Within r²SCAN, BaCaPI (R3m, No. 160) (remark: without LO-TO splitting) is found to have a maximum zone-center phonon frequency (no LO-TO splitting) of 236 cm^-1.
Within HSE06, CaFeOS (P2$_1$, No. 4) (+1.2% (100) biaxial strain) is found to have a magnetization M of 0.00 μB per atom.
Within HSE06, B2Al4P5As (P3m1) is found to have a V/N of 17.9 Å³/atom.
zinc-blende CoN ([110] axis strained by -4.5%, remaining dimensions unchanged) was studied in PBEsol, where its lowest optical-branch frequency at the BZ center (negative for an imaginary mode) equals 674.8 cm^-1.
Ba3Sc4O9 (R-3) (+4.5% biaxial strain in the (11-20) plane, other dimensions held) was studied in DD-r2SCANH, where its theoretical min. direct gap equals 5.809 eV.
NbTi3C2Si2 (Pmm2) was studied in HISS, where its V/N equals 13.6 Å³/atom.
CaMg$_2$Bi$_2$ (P-3m1, No. 164) (+1.5% biaxial strain parallel to (0001), zero out-of-plane strain) was studied in PBEsol, where its theoretical energy band gap equals 0.31 eV.
Within LDA, ScAl2F9 (P-3m1) (remark: doubtful) is found to have an electron effective mass of 3.65 m_0.
La$_5$ScIn$_2$N$_2$ (I4/mmm, No. 139) was studied in r²SCAN, where its average DOS within approximately ±0.2 eV of the Fermi level equals 0.504 states/eV per atom.
Rb$_5$CuSbAs (R3m, No. 160) was studied in r2SCAN+D3(BJ)+SOC, where its V/N equals 36.2 Å³/atom.
Within HSE06, WVRh$_6$ (P-6m2, No. 187) (remark: doubtful: it includes the strain energy of another functional's geometry) is found to have a formation energy of -0.43 eV atom⁻¹.
HfSiC$_2$ (P3m1, No. 156) was studied in OFR2, where its formation energy equals -0.16 eV atom⁻¹.
Within LDA, SrSn$_5$ (P6/mmm, No. 191) (remark: without LO-TO splitting) is found to have a maximum zone-center phonon frequency (no LO-TO splitting) of 159 cm^-1.
ScNi4Au (F-43m) (+3.6% uniaxial strain along [111]) was studied in PBEsol, where its V/N equals 12.9 Å³/atom.
BaCa3S4 (P4/mmm) was studied in PBEsol, where its formation energy equals -2.13 eV atom⁻¹.
Within MVS, Ti$_2$MoAl (Fm-3m, No. 225) is found to have an average DOS within approximately ±0.2 eV of the Fermi level of 0.654 states/eV per atom and a mean carrier speed at the Fermi energy of 3.430 10⁵ m/s.